DFT results

| compound | symmetry | system | functional | remark | core-level Zr 3d binding-energy shift (relative to the perfect crystal) [eV] | initial-state part of the Zr 3d shift (relative to the perfect crystal) [eV] | final-state (screening) part of the Zr 3d shift (relative to the perfect crystal) [eV] |
|---|---|---|---|---|---|---|---|
| monoclinic ZrO2 | P21/c | Cl on O's site next to Ga on Zr's site, charge 0, on the O site with 3 Zr at 2.05 to 2.16 Å, atom: Zr with 6 O at 2.06 to 2.23 Å and 1 Cl at 2.49 Å, 2.5 Å from the defect | r2SCAN ΔSCF | such values missed their lab check, which had only other elements | 0.04 | 0.09 | -0.05 |